Simulation summary

compound, space group, system, theory, result
zinc hexafluorotitanate, P-31c, -, SevenNet-0 (machine-learned potential), Hill-averaged shear modulus G_H 26.46 GPa; modulus of elasticity (Hill average) 59.10 GPa; elastic tensor component C11 50.31 GPa; elastic tensor component C12 3.24 GPa; elastic tensor component C13 12.36 GPa; elastic tensor component C33 86.37 GPa
TiPt3Li2, Cmmm, -, PET-OMAD-S (machine-learned potential), Hill-averaged shear modulus G_H 61.06 GPa; modulus of elasticity (Hill average) 159.8 GPa; Poisson's ratio from the Hill-averaged bulk and shear moduli 0.309; aggregate compressional wave velocity V_P 4.093 km/s; transverse elastic wave velocity in the polycrystal 2.154 km/s; Debye temperature (elastic) 300.4 K
GaAlBSb3, Cm, -, r2SCAN, Hill-averaged shear modulus G_H 43.40 GPa; modulus of elasticity (Hill average) 106.7 GPa; Poisson's ratio from the Hill-averaged bulk and shear moduli 0.229; empirical Vickers hardness estimate 6.554 GPa; aggregate compressional wave velocity V_P 4.876 km/s
In3Al3P4As2, P3m1, -, GFN1-xTB (tight binding), Hill-averaged shear modulus G_H 23.04 GPa; modulus of elasticity (Hill average) 61.87 GPa; elastic tensor component C11 97.69 GPa; elastic tensor component C12 53.98 GPa; elastic tensor component C13 43.79 GPa; elastic tensor component C33 111.4 GPa
BaAg2, P6/mmm, -, PET-OMAD-S (machine-learned potential), Hill-averaged shear modulus G_H 15.25 GPa; modulus of elasticity (Hill average) 39.76 GPa; Poisson's ratio from the Hill-averaged bulk and shear moduli 0.304; aggregate compressional wave velocity V_P 2.805 km/s; transverse elastic wave velocity in the polycrystal 1.489 km/s; Debye temperature (elastic) 162.3 K
Mg2GaAl2, P2/m, -, PET-MAD-S 1.6 (machine-learned potential), Hill-averaged shear modulus G_H 14.71 GPa; modulus of elasticity (Hill average) 40.44 GPa; Poisson's ratio from the Hill-averaged bulk and shear moduli 0.375; aggregate compressional wave velocity V_P 4.872 km/s; transverse elastic wave velocity in the polycrystal 2.179 km/s; Debye temperature (elastic) 276.9 K
Ta4AlGa, Cmmm, -, PET-OMat-S (machine-learned potential), Hill-averaged shear modulus G_H 79.94 GPa; modulus of elasticity (Hill average) 207.1 GPa; Poisson's ratio from the Hill-averaged bulk and shear moduli 0.295; aggregate compressional wave velocity V_P 4.599 km/s; transverse elastic wave velocity in the polycrystal 2.478 km/s; Debye temperature (elastic) 317.6 K
Nb4C3P, R-3m, -, PET-OMat-S (machine-learned potential), Hill-averaged shear modulus G_H 113.7 GPa; modulus of elasticity (Hill average) 293.6 GPa; elastic tensor component C11 396.8 GPa; elastic tensor component C12 133.6 GPa; elastic tensor component C13 177.3 GPa; elastic tensor component C33 345.5 GPa
Pb2PtO2F2, I4/mmm, -, SevenNet-l3i5 (machine-learned potential), Hill-averaged shear modulus G_H 28.73 GPa; modulus of elasticity (Hill average) 78.30 GPa; elastic tensor component C11 182.9 GPa; elastic tensor component C12 107.8 GPa; elastic tensor component C13 61.52 GPa; elastic tensor component C33 98.87 GPa
Ni2PbGa2, P63/mmc, -, MACE-MPA-0 (machine-learned potential), Hill-averaged shear modulus G_H 26.67 GPa; modulus of elasticity (Hill average) 71.78 GPa; elastic tensor component C11 97.42 GPa; elastic tensor component C12 65.36 GPa; elastic tensor component C13 64.12 GPa; elastic tensor component C33 119.8 GPa
ZrTaSiGe, Pmmm, -, MACE-MPA-0 (machine-learned potential), Hill-averaged shear modulus G_H 55.86 GPa; modulus of elasticity (Hill average) 148.8 GPa; Poisson's ratio from the Hill-averaged bulk and shear moduli 0.332; aggregate compressional wave velocity V_P 5.009 km/s; transverse elastic wave velocity in the polycrystal 2.514 km/s; Debye temperature (elastic) 323.2 K
Co2PtNi2Al5, Amm2, -, PET-OMat-S (machine-learned potential), Hill-averaged shear modulus G_H 55.66 GPa; modulus of elasticity (Hill average) 150.1 GPa; Poisson's ratio from the Hill-averaged bulk and shear moduli 0.348; aggregate compressional wave velocity V_P 5.642 km/s; transverse elastic wave velocity in the polycrystal 2.722 km/s; Debye temperature (elastic) 392.6 K
Cd2AlIn3S8, R-3m, -, MACE-MPA-0+D3(BJ) (machine-learned potential), Hill-averaged shear modulus G_H 21.65 GPa; modulus of elasticity (Hill average) 59.22 GPa; elastic tensor component C11 116.1 GPa; elastic tensor component C12 61.72 GPa; elastic tensor component C13 48.37 GPa; elastic tensor component C33 120.8 GPa
UCuAs2, P4/nmm, -, SevenNet-0 (machine-learned potential), Hill-averaged shear modulus G_H 27.20 GPa; modulus of elasticity (Hill average) 75.24 GPa; elastic tensor component C11 154.6 GPa; elastic tensor component C12 107.0 GPa; elastic tensor component C13 82.07 GPa; elastic tensor component C33 127.3 GPa
Zn2SnAs3, Cm, "chemically ordered, Cm", MACE-MPA-0 (machine-learned potential), Hill-averaged shear modulus G_H 18.89 GPa; modulus of elasticity (Hill average) 50.47 GPa; ω_max(Γ) of the simulation cell 228.1 1/cm; energy relative to the ordered Cc structure 17.46 meV atom⁻¹; Poisson's ratio from the Hill-averaged bulk and shear moduli 0.336; aggregate compressional wave velocity V_P 3.853 km/s
Ga2Al3BN6, R3, -, PET-OMat-S (machine-learned potential), Hill-averaged shear modulus G_H 132.3 GPa; modulus of elasticity (Hill average) 324.7 GPa; elastic tensor component C11 400.2 GPa; elastic tensor component C12 125.3 GPa; elastic tensor component C13 89.10 GPa; elastic tensor component C33 382.2 GPa